DFT results

[DFT-r2SCAN] CeRh6Ge4 (No. 187): electron occupation of the 5d subshell per cerium atom = 2.2, EF-referenced center of mass of the occupied Ce 5d partial DOS = -2.98 eV, electron occupation of the 4f subshell per cerium atom = 1.1, EF-referenced center of mass of the occupied Ce 4f partial DOS = -0.53 eV, electron occupation of the 4d subshell per rhodium atom = 8.4, EF-referenced center of mass of the occupied Rh 4d partial DOS = -2.70 eV